Calculated properties

| formula | symmetry | theory | static k value | experiment |
|---|---|---|---|---|
| ordered TlI1.5Br0.5 | I4mm | r2SCAN+rVV10 | 20 | - |
| CsPb2ClF4 | P4mm | r2SCAN+rVV10 | 18 | - |
| BiMg2O2(PO4) | Pnma | DFT (r2SCAN) | 12 | - |
| B20 OsSi | - | DFT (r2SCAN) | 33 | - |
| PbGeS3 | P21 | r2SCAN+rVV10 | 21 | - |
| Al2TeS4 | I4/m | r2SCAN+rVV10 | 15 | - |
| Na2ThSb2 | P-3m1 | DFT (r2SCAN) | 21 | - |
| LiF | P42/mnm | DFT (r2SCAN) | 4 | LiF (Fm-3m): static permittivity 9.27 (293 K, at 1 MHz) |